{"compound": "1L SnSe2 on 1L HfSe2 in parallel orientation with AbC BcA registry", "system": "anion positions in capital letters, lowest plane first, strained to remove the lattice mismatch", "method": "rev-vdW-DF2", "remark": "not checked against measurements", "valence band maximum relative to the vacuum above [eV]": -5.890, "conduction band minimum relative to the vacuum above [eV]": -5.471}
{"compound": "an SnS-type monolayer of SnTe", "system": "at +4% strain along the zigzag axis with the other axis held, relaxed from a polar start", "method": "PBEsol", "remark": "not checked against measurements; it has no polar well", "valence band maximum relative to the vacuum above [eV]": -4.117, "conduction band minimum relative to the vacuum above [eV]": -3.712}
{"compound": "a 5-layer stack of WSe2 in AbA BcB CbC BaB AbA stacking", "system": "sites lettered from the bottom, anions in capitals", "method": "rev-vdW-DF2 with spin-orbit coupling", "remark": "not checked against measurements", "valence band maximum relative to the vacuum above (at Γ) [eV]": -5.067, "share of the valence band maximum on layer 1 from the bottom [%]": 2, "share of the valence band maximum on layer 2 from the bottom [%]": 13, "share of the valence band maximum on layer 3 from the bottom [%]": 33, "share of the valence band maximum on layer 4 from the bottom [%]": 41, "share of the valence band maximum on layer 5 from the bottom [%]": 12}
{"compound": "8-layer stack of H-MoTe2 in AbA BcB CaC AbA BcB CaC AbA BcB stacking", "system": "stacking listed bottom to top, anions in uppercase", "method": "LDA", "remark": "not checked against measurements", "valence band maximum relative to the vacuum above [eV]": -5.075, "conduction band minimum relative to the vacuum above [eV]": -4.604}